The (100) surface of Sr2Ti2As2OF2 [I4/mmm] (8.0 Å film) was studied in r2SCAN, where its ⟨d<sub>NN</sub>⟩ equals 2.289 Å, its slab thickness between the outermost nuclei equals 6.326 Å and its shortest interatomic contact equals 1.924 Å.
Within r2SCAN, NaTbSe<sub>2</sub> [R-3m] is found to have a total magnetic moment per atom of 1.50 μB per atom.
Within MACE-MPA-0 (machine-learned potential), SrAs<sub>2</sub>SeS<sub>3</sub> [P1] is found to have a ΔE<sub>f</sub> of -0.67 eV per atom.
a Hf<sub>4</sub>PdCu(110) slab [P4/mmm] (film thickness 9.0 Å) was studied in HSE06 (remark: doubtful: it includes the strain energy of another functional's geometry), where its specific surface energy equals 1.94 J/m².
Within LDA, MnAg<sub>2</sub>Au<sub>6</sub>Cu<sub>2</sub> [C2/m] is found to have a mean density of states in a window of roughly ±0.4 eV centred on E<sub>F</sub> of 0.308 states/eV per atom, an electron spin polarization in an energy window around E<sub>F</sub> of -10.90 % and a largest on-site spin moment of 3.886 μ_B.
Within HSE06, Mg<sub>2</sub>Cd<sub>2</sub>Se<sub>3</sub>Te [Cm] is found to have a theoretical largest energy gap near the Fermi level of 1.948 eV and a theoretical ε(lowest unoccupied) − ε(highest occupied) of 1.948 eV.
MgYAu<sub>2</sub> [P6<sub>3</sub>/mmc] was studied in SCAN+rVV10, where its mean density of states in a window of roughly ±0.4 eV centred on E<sub>F</sub> equals 0.492 states/eV per atom.
Within PET-MAD-S 1.6 (machine-learned potential), orthorhombic ordered Fr4Hf0.5Zr0.5Te4 [Amm2, No. 38] is found to have a volume per atom of 53.1 Å³ per atom.
Within PBEsol, a neutral Pd vacancy (site 2 of 5) in VPd14Al [P4/mmm] (32-atom cell, from the pure elements) is found to have a formation energy E<sub>f</sub> of 1.58 eV.
Within HSE06, neutral antisite Sn on the Ti sublattice in Ti<sub>3</sub>SnH [Pm-3m] (35-atom supercell, referenced to the pure elements) (remark: doubtful: it includes the strain energy of another functional's geometry) is found to have a formation energy E<sub>f</sub> of 0.95 eV.
RhCo<sub>4</sub> [I4/mmm] was studied in PET-OMat-S (machine-learned potential), where its ΔE<sub>f</sub> equals 0.05 eV per atom.
A neutral interstitial Li atom in TaW<sub>2</sub>MoSe<sub>8</sub> [P-6m2] (36-atom supercell, referenced to the pure elements) was studied in rVV10, where its formation energy E<sub>f</sub> equals -0.46 eV.
Within r2SCAN, SrAgCu<sub>2</sub> [R3m] is found to have a ΔE<sub>f</sub> of -0.07 eV per atom.
Within r2SCAN, neutral antisite Pt on the P sublattice in BaPtP<sub>2</sub> [P2/m] (32-atom simulation cell) is found to have an average outward movement of the atoms coordinating the defect site of 0.176 Å and a largest displacement of a host atom of 0.220 Å.
Within HSE06, S substituting for O (site 2 of 3) in Al4CO4 [Cmc21] (3.12% S) is found to have a theoretical largest energy gap near the Fermi level of 4.008 eV and a theoretical ε(lowest unoccupied) − ε(highest occupied) of 4.008 eV.
Within r2SCAN, the (11-20) surface of CaCu2S2 [P-3m1] (7.7 Å film) is found to have an ionization energy of 3.99 eV.